Computed values

Formula & Space group & System & Theory & Remark & Result \\
\hline
Ag6 Pd7(10-11) surface & R-3m & 4.4 Å thick film & HSE06 & - & DOS near EF (about ±0.2 eV) 0.404 states/eV per atom \\
Rh5Cu2 & Immm & - & r2SCAN & - & DOS near EF (about ±0.4 eV) 1.234 states/eV per atom \\
WMoO6 & Pm & - & rev-vdW-DF2 & - & atomic volume 12.7 Å³/atom \\
Ag1 Tb1 Te2(1 0 0) surface & P-421m & 6.9 Å thick film & PBEsol & not the ground state & surface energy per unit area 0.40 J/m^2 \\
Ni3 Rh1 Sb4 Sr2 & P-4m2 & neutral V_Ni defect (5-fold site), supercell size: 30 atoms, reference: pure elements & vdW-DF-cx & doubtful: it includes the strain energy of another functional's geometry & formation energy 0.20 eV \\
skutterudite RhP3 & - & Ru_Rh defect, substitution level 1/8 & HSE06 & - & DOS near EF (about ±0.4 eV) 0.093 states/eV per atom \\
Cu1 Fe1 Ga2 Hf2 Ir2 & P-4m2 & - & rVV10 & - & DOS near EF (about ±0.4 eV) 0.472 states/eV per atom; spin polarization near EF 21.87 %; largest atomic spin magnetic moment 0.393 μ_B \\
Cu1 In4 Mn1 Se8 & R3m & neutral V_In defect (6-fold site), supercell size: 28 atoms, reference: pure elements & SevenNet-0 (machine-learned potential) & - & formation energy 2.50 eV \\
Ag1 K2 Se4 V1 & Fddd & Te_Se defect, substitution level 1/16 & r2SCAN+rVV10 & - & calculated widest gap in the density of states around EF 1.206 eV; calculated energy of the lowest unoccupied state relative to the highest occupied state 1.206 eV \\
In1 Pd2 Rh1 Sn2 Y3 & Amm2 & - & PBEsol+DMFT & - & largest screened d-shell local moment in the paramagnetic phase 0.000 μ_B; max. instantaneous d moment 1.135 μ_B; mass enhancement factor 1.011 \\
Mo1 N1 Zr1(1 0 0) surface & P4/nmm & 6.4 Å thick film & HSE06 & - & DOS near EF (about ±0.2 eV) 0.575 states/eV per atom \\
In1 Pd2(0 0 1) surface & Pnma & 16.5 Å thick film & HSE12s & - & DOS near EF (about ±0.2 eV) 0.305 states/eV per atom \\
Pt1 S1 Te1 & C2/m & neutral S_Pt defect, supercell size: 36 atoms, reference: pure elements & PET-OMat-S (machine-learned potential) & doubtful: it includes the strain energy of another functional's geometry & formation energy 2.30 eV \\
Hf1 O3 Sr1 & R-3c & - & r2SCAN & - & a-axis lattice constant 5.801 angstrom; unit-cell parameter c 14.11 angstrom \\
Al1 Au2 Sr2 & C2/m & - & r2SCAN & - & DOS near EF (about ±0.4 eV) 0.605 states/eV per atom \\
HfTaSe & P4/nmm & sheet, 1 layer & vdW-DF3-opt2 & doubtful & DOS near EF (about ±0.2 eV) 0.669 states/eV per atom \\